{"formula": "the gas-phase dissociative electron attachment e⁻ + MoOCl(OH) → MoO(OH)⁻ + Cl", "xc": "CCSD(T)//ωB97X-D3(BJ)", "remark": "not checked against measurements; some of this molecule's thresholds have a large triples correction", "thermochemical threshold energy at 0 K [eV]": 3.21}
{"formula": "a-InGaZnO₄ at a low density of 5.53 g/cm³", "case": "Zn atom (bonded to 4 O; 3.51 Å from the defect) at interstitial H (charge -1; as H on metal; nearest metals In at 1.9 Å, In at 2.0 Å, Zn at 2.2 Å, Ga at 3.2 Å and Zn at 3.3 Å)", "xc": "HSE06 on r2SCAN geometries", "remark": "such values missed their lab check; a learned potential made the glass; usually not the lowest form at this charge", "quadrupole coupling C_Q of ⁶⁷Zn [MHz]": 14.2}
{"formula": "Re2Al", "sg": "I4/mmm", "case": "0.2 at.% excess Re", "xc": "RPBE + dilute-defect thermodynamics", "remark": "the same calculation in r2SCAN missed its lab check on diffusion in compounds; a lower path may exist", "effective activation energy at 300 °C of diffusion by the divacancy, formation plus migration (in the basal plane) [eV]": 6.55, "effective activation energy at 300 °C of diffusion by the Al interstitial, formation plus migration (in the basal plane) [eV]": 8.01, "effective activation energy at 300 °C of diffusion by the Re interstitial, formation plus migration (in the basal plane) [eV]": 8.01}
{"formula": "orthorhombic V₃PN", "sg": "Cmcm", "case": "r²SCAN geometry, a < c < b setting", "xc": "HSE06", "ballistic conductance per area (across the (111) plane) [×10¹⁵ S/m²]": 0.604}
{"formula": "La,Ta-codoped polar orthorhombic Hf₀.₅Zr₀.₅O₂ (Pca2₁) with 3.12% La and 3.12% Ta on the cation sites", "case": "fully relaxed, one Hf₁₅Zr₁₅LaTaO₆₄ SQS, lowest unconstrained polarization switching pathway found for 32 f.u.", "xc": "HSE06 on r2SCAN+rVV10 geometries", "theoretical band gap (at the transition state) [eV]": 5.56}
{"formula": "amorphous InGaZnO_x (In/Ga/Zn molar ratio 2/1/3)", "case": "O atom (bonded to 1 In, 1 Ga and 2 Zn at 1.85 to 2.38 Å), defect-free, melt-quenched sample 2", "xc": "r2SCAN with semicore states", "remark": "such values missed their lab check; a learned potential made the glass; the sign means little, as η is near 1", "quadrupole coupling C_Q of ¹⁷O [MHz]": 3.33}
{"formula": "Σ57 (445)[1-10] symmetric tilt grain boundary in fcc Cu", "xc": "PBEsol", "remark": "not checked against measurements; a lower structure may exist; the cut leaves faces that lie above the crystal's plain ones; may depend on the cell's size", "work of separation [J/m²]": 3.10}
{"formula": "O vacancy near the amorphous Al₂O₃/amorphous InGa₃Zn₂O₈ interface", "case": "3.2 Å from interface 1 in a-Al₂O₃, coordinated by 4 Al", "xc": "TASK", "remark": "one site in one model; one charge is only metastable; a lower structure may be missing; the same calculation in HSE06 missed its lab check", "transition level above valence band of amorphous InGa3Zn2O8 (+2/+1) [eV]": 3.75, "transition level above valence band of amorphous InGa3Zn2O8 (+2/0) [eV]": 3.60}
{"formula": "nitrogen substituting for oxygen in amorphous indium gallium zinc oxide (In:Ga:Zn = 1:3:2)", "case": "O site originally coordinated by three Ga at 1.85, 1.87 and 1.89 Å, Fermi level at the CBM, relative to ½N₂ and ½O₂", "xc": "HISS", "remark": "a learned potential made the glass; not checked against measurements, and a related check on crystals missed; one site in one model", "formation energy (charge +1) [eV]": 6.39, "formation energy (charge -1) [eV]": 2.75}
{"formula": "baddeleyite (zirconium oxide)", "case": "Re dopant on a Zr site (ReZr), net magnetization 1 μB (q = -4), 0 μB (q = -5)", "xc": "r2SCAN", "remark": "one charge is never the lowest (negative U)", "mass-weighted displacement ΔQ between the charge states (-4/-5) [amu^½ Å]": 1.72, "largest displacement of an atom between the charge states (-4/-5) [Å]": 0.10}
{"formula": "amorphous SiO₂ with 4.1 OH/nm²", "case": "Mo(C6H6)2 adsorbed on a full inhibitor layer of acetic acid (bound by AcOH + OH* → C2H3O2* + H2O; 3.4 per nm²), less one molecule per cell,, 1.45 nm² slab cell, gas phase at 10 Pa", "xc": "transition-state theory on HSE06-D3(BJ)//r2SCAN+rVV10", "remark": "not checked against measurements; a structure isn't fully relaxed; one patch of a glass that a learned potential made; the slab has a lower form; with estimated vibrations", "log10 of the equilibrium fractional coverage by the intact molecule, ignoring reactions (250 °C)": -7.8}
{"formula": "CH3C(O)CHC(CH2)O adsorbed on Rh(111)", "xc": "r2SCAN+rVV10//rev-vdW-DF2", "remark": "the same calculation in rev-vdW-DF2 missed its lab check; the slab's lower magnetic state isn't used", "formation energy (against CH4(g), H2O(g) and H2(g)) [eV]": 4.65}